Mg2Se4Sn (I-42m) / SG4 / min. optical phonon freq. at Γ (imag. as negative): 63.56 cm^-1 / average high-frequency dielectric constant: 5.973 / directionally averaged long-wavelength refractive index: 2.444
Na2TlAsO4 (I-42m), on the lattice of Na2TlPO4 / BLYP / hole effective mass mh* harmonically averaged over directions: 1.145 m_e